Simulation summary

compound  symmetry  case  functional  result
Ag3MnS4  I-42m  -  PBEsol  formation energy from the elements -0.19 eV per atom
ZrIn3Y3Te8  R-3m  As substituting for Te (As_Te) (6-fold site), doped with 6.25% arsenic  r²SCAN  lattice parameter a 8.632 angstrom; lattice parameter c 23.58 angstrom; mean dopant-site bond length (CN = 6) 2.973 angstrom; lattice volume change on a per-atom basis -3.161 %